ordered Hf0.5Zr0.5O2 in Pc, pair made of a Mg atom occupying a Hf lattice site and a Si atom occupying a Hf lattice site, polar orthorhombic phase, Hf and Zr in alternate (001) planes, charge -1, spin 1/2, about C1 symmetry, nucleus: Hf with 7 O at 2.08 to 2.22 Å, 3.51 Å from the atom with the most spin / HSE (remark: this charge is never the stable one; the isotropic part lacks core polarization) / smallest-magnitude principal value of the ¹⁷⁷Hf hyperfine tensor: -6.55 MHz / ¹⁷⁷Hf principal hyperfine coupling constant (middle by magnitude): -6.97 MHz / ¹⁷⁷Hf A-tensor eigenvalue of largest magnitude: -7.27 MHz
o-HfO2 in Pca2_1, pair made of a Sc atom occupying a Hf lattice site and an O monovacancy, charge +2, spin 1/2, on the O site with 3 Hf at a mean 2.10 Å, about C1 symmetry, nucleus: Hf with 7 O at 2.09 to 2.20 Å, 2.15 Å from the atom with the most spin / HSE (remark: the electron may be partly the host's own; the isotropic part lacks core polarization) / smallest-magnitude principal value of the ¹⁷⁷Hf hyperfine tensor: -18.8 MHz / ¹⁷⁷Hf principal hyperfine coupling constant (middle by magnitude): -19.2 MHz / ¹⁷⁷Hf A-tensor eigenvalue of largest magnitude: -21.4 MHz